DFT results

r2SCAN with a full core hole gives an O atom (neighbours Ga at 1.83 Å (which has 4 O), Ga at 1.92 Å (4 O), Zn at 2.12 Å (5 O)) in amorphous InGaZnO4 (defect-free, quenched sample 2, 1 eV broadening, energy scale calibrated to ZnO's measured peak) (remark: not checked against measurements; a learned potential made the glass) a σ_peak (O K-edge absorption, 1st of 3 peaks) of 1.13 Mb, a σ_peak (O K-edge, 2nd of 3 peaks) of 0.80 Mb and a σ_peak (O K-edge XAS, peak 3 of 3) of 0.36 Mb.